{"formula": "GaCo2Sc3", "sg": "P4/mmm", "case": "alternating spin-up and spin-down (110) planes", "xc": "GGA-PBEsol", "atomic volume [Å^3/atom]": 15.8}
{"formula": "Bi6OsO12", "sg": "R-3", "xc": "optPBE-vdW", "near-Fermi-level density of states (DOS, window half-width ≈ 0.4 eV) [states/eV per atom]": 0.336}
{"formula": "SnCd4Te5", "sg": "I4/mmm", "xc": "MACE-MPA-0 (machine-learned potential)", "atomic volume [Å^3/atom]": 29.6}
{"formula": "BiLuO4", "sg": "P21/c", "case": "+0.5% strain applied along the [001] axis", "xc": "AK13", "computed smallest direct gap [eV]": 1.541}
{"formula": "Cs2TeO2F4", "sg": "I4/mmm", "case": "at 4 GPa", "xc": "r²SCAN", "atomic volume [Å^3/atom]": 18.5}
{"formula": "AgLiNaF6", "sg": "P-31c", "xc": "mBEEF", "remark": "doubtful: it includes the strain energy of another functional's geometry", "heat of formation [eV/atom]": -1.95}
{"formula": "Pd4Cu3Sn2", "sg": "C2/m", "case": "-2% biaxial strain in the (100) plane", "xc": "r²SCAN", "cell length a [Å]": 8.478, "cell length b [Å]": 3.995, "cell length c [Å]": 8.034, "D_calc [g/cm^3]": 10.72, "mean NN distance [Å]": 2.626, "minimum distance from Sn to its nearest neighbors [Å]": 2.621}
{"formula": "MgB2GeO6", "sg": "R-3", "case": "shear strain of +3% between the [1-100] and [0001] directions", "xc": "TPSS", "hole effective mass (harmonic mean over directions) [m_e]": 1.482, "energy relative to the unstrained structure [meV/atom]": 1.750, "shear component of the stress tensor [GPa]": 2.122}
{"formula": "Ta2SiC", "sg": "P63/mmc", "xc": "LDA", "near-Fermi-level density of states (DOS, window half-width ≈ 0.2 eV) [states/eV per atom]": 0.327}
{"formula": "ZnTiSc2N", "sg": "P4/mmm", "case": "-4.5% axial strain along [001] at fixed cross-section", "xc": "LDA", "near-Fermi-level density of states (DOS, window half-width ≈ 0.2 eV) [states/eV per atom]": 0.642, "energy relative to the unstrained structure [meV/atom]": 35.08, "uniaxial stress σ (positive in tension) [GPa]": -17.37}
{"formula": "Zr3SnS4Se4", "sg": "P3m1", "xc": "r²SCAN+D3(BJ)", "computed energy gap [eV]": 0.00}
{"formula": "MnSrP", "sg": "P4/nmm", "case": "at 4.5 GPa", "xc": "MACE-MPA-0 (machine-learned potential)", "atomic volume [Å^3/atom]": 20.5}
{"formula": "GaMnGe", "sg": "P4/nmm", "case": "spin-paired calculation", "xc": "LAK", "near-Fermi-level density of states (DOS, window half-width ≈ 0.4 eV) [states/eV per atom]": 0.630}
{"formula": "germanium diphosphide (GeP2)", "sg": "Pa-3", "xc": "r²SCAN", "near-Fermi-level density of states (DOS, window half-width ≈ 0.4 eV) [states/eV per atom]": 0.223, "VRH shear modulus G [GPa]": 57.30, "Young's modulus (Voigt–Reuss–Hill average) [GPa]": 140.3, "C11 [GPa]": 144.1, "C12 [GPa]": 55.22, "C44 [GPa]": 67.95}
{"formula": "Fe4CoTl5", "sg": "P4/mmm", "xc": "GGA-PBEsol", "atomic volume [Å^3/atom]": 16.5}
{"formula": "C5RuSe5", "sg": "C2/c", "case": "at 2 GPa", "xc": "BEEF-vdW", "computed smallest direct gap [eV]": 1.017}
{"formula": "NbIrSi", "sg": "Pnma", "case": "on the lattice of ZrIrSi", "xc": "r²SCAN", "Debye temperature from elastic constants [K]": 396.6}
{"formula": "CrCuBaF6", "sg": "C2", "xc": "MGGAC", "remark": "doubtful", "conduction-band effective mass [m_e]": 5.26}
{"formula": "InScLa2O6", "sg": "P21/c", "case": "at 3 GPa", "xc": "GGA-PBEsol", "remark": "doubtful", "hole effective mass (harmonic mean over directions) [m_e]": 1.367}
{"formula": "omega-phase titanium", "case": "shear strain of +3.6% between the [11-20] and [1-100] directions", "xc": "rVV10", "near-Fermi-level density of states (DOS, window half-width ≈ 0.2 eV) [states/eV per atom]": 1.040, "mean Fermi speed [10⁵ m/s]": 2.124}
{"formula": "CoMoNbTi", "sg": "Imm2", "xc": "PET-OMat-S (machine-learned potential)", "heat of formation [eV/atom]": -0.06}
{"formula": "SnBa2Sb2", "sg": "Immm", "xc": "r²SCAN", "D_calc [g/cm^3]": 5.817, "mean NN distance [Å]": 3.289, "cell length a [Å]": 4.855, "cell length b [Å]": 7.282, "cell length c [Å]": 10.29, "mean distance d_avg of the 9 nearest atoms from the Sb site [Å]": 3.465}
{"formula": "Pt9Co2Mn", "sg": "P4/mmm", "xc": "r²SCAN", "polycrystalline transverse sound velocity [km s⁻¹]": 2.291, "Debye temperature from elastic constants [K]": 312.3}
{"formula": "ZnBa3O4", "sg": "Amm2", "xc": "evGW0@r²SCAN", "computed smallest direct gap [eV]": 3.205, "median optical transition energy E_med [eV]": 8.993}